Experimentally, CaTe (Fm-3m) has a formation enthalpy of -65 kcal/mol, or -1.41 eV/atom (NaCl type, 298 K) and a cohesive energy of 662 kJ/mol (heats of formation). At the the RPA on formation and cohesion (on r2SCAN's orbitals) level, rock-salt calcium monotelluride shows a formation energy from exact exchange plus RPA correlation (EXX+RPA) of -1.89 eV per atom and a cohesive energy E<sub>coh</sub> from ACFDT-RPA of 3.77 eV per atom.